First-principles data

Compound  Case  Method  Remark  Absolute IR intensity A per cell (E-field perpendicular to the surface) [km/mol]
(NH2 + H)/AlN(10-10) at full coverage (one NH2 atop each surface Al, one H atop each surface N)  band of the bend of NH bonded to three Al (the lower in wavenumber of 2 such; one mode per cell) at the reacting site before the step N-H* + MoO2Cl2 → N-MoO2Cl* + HCl, 0.9 nm² cell  PBEsol  not checked against measurements  0.0